* B2 AlPt (Pm-3m, cubic), (001) biaxial strain, ε = +1.5%: PBE density of states N(E) averaged over approximately E_F ± 0.2 eV 0.351 states/eV per atom, elastic strain energy 1.807 meV/atom, avg. in-plane stress (+ = tension) 0.248 GPa